Computed values

rev-vdW-DF2 predicts that Co(CO)₄ on Co(0001) (remark: a ligand is bound by another atom than usual) has a shortest bond from adsorbate Co to surface Co of 2.37 Å, a shortest bond from adsorbate C to surface Co of 1.89 Å, a longest Co-O bond length within the adsorbate of 2.18 Å, a longest C-O bond length within the adsorbate of 1.23 Å and a Co-C bond length within the adsorbate of 1.90 Å.
rev-vdW-DF2 predicts that Co(Me-amd) adsorbed on Al/Co-terminated CoAl(110) (Me-amd: N,N'-dimethylacetamidinate) has a shortest bond from adsorbate Co to surface Co of 2.19 Å, a shortest bond from adsorbate Co to surface Al of 2.41 Å, a shortest bond from adsorbate N to surface Al of 2.04 Å, a shortest bond from adsorbate N to surface Co of 2.14 Å, a longest C-N bond length within the adsorbate of 1.48 Å and a C-C bond length within the adsorbate of 1.51 Å.